First-principles data

We ran DD-RSH-CAM on B_Si in 4H-SiC (lattice site of multiplicity 2 and Wyckoff letter b, bonded to 4 C, bond lengths averaging 1.89 Å) (remark: this charge state isn't settled) and found that its minimum B–C interatomic distance in charge state +1 is 1.64 Å, its off-center displacement of B (charge state +1) is 0.42 Å, its minimum B–C interatomic distance in charge state 0 is 1.74 Å and its off-center displacement of B (charge state 0) is 0.03 Å.